DFT results

Within HSE06 hybrid DFT, Li2CdPbBr6 [R3] is found to have a calculated band gap of 3.97 eV. Al6As4InSb3 [C2/m] was studied in HSEsol, where its calculated band gap equals 0.00 eV. Within r2SCAN meta-GGA, Ag2CuSn [P4/mmm] (keeping the Pd2CuSn lattice) is found to have a calculated band gap of 0.00 eV. Rb3PSe4 [I-43m] was studied in evGW0@PBEsol, where its calculated band gap equals 3.74 eV. Hf2Te [I4/mmm] (keeping the Ti2Te lattice) was studied in MS2, where its calculated band gap equals 0.00 eV. Within HSEsol, AlCu [P2/m] is found to have a calculated band gap of 0.00 eV. Experiment gives AlCu (body-centered orthorhombic) a band gap of 0 eV (metallic, no gap). CsRb2As [Fm-3m] was studied in DFT (PBEsol), where its calculated band gap equals 0.70 eV. Within r2SCAN meta-GGA, Zr4NiGa [I422] is found to have a calculated band gap of 0.00 eV. HfNb [Fd-3m] was studied in DFT (PBEsol), where its calculated band gap equals 0.00 eV. Experimentally, HfNb (phase not stated) has a band gap of 0 eV (a metal, no gap). Al2GaP2Sb [I-4m2] was studied in DFT (PBEsol), where its calculated band gap equals 0.91 eV. Ag2BaSe4Si [I-42m] ((001)-plane biaxial strain: +1%) was studied in MS-B86bl, where its calculated band gap equals 0.44 eV. In the lab, unstrained Ag2BaSe4Si (tetragonal, I-42m) shows a band gap of 1.83 eV. In3Ga5Se5S3 [P3m1] was studied in HSE06+D3(BJ), where its calculated band gap equals 1.63 eV.